First-principles data

Task: estimate the PBE result for NiFe (Pm3̄m).
Answer: formation energy 0.1 eV/atom

Q: What does MACE-MPA-0 (machine-learned potential) give for InGaAl2SbAs3 (Amm2)?
A: The formation energy is -0.3 eV/atom.

Q: What does PBE give for Ba₃TaTi₂O₉ (P4/mmm)?
A: The formation energy is -3.1 eV/atom.

Task: estimate the MACE-MPA-0 (machine-learned potential) result for Cr₃Mn₃Bi₂ (P6̄m2).
Answer: formation energy 0.4 eV/atom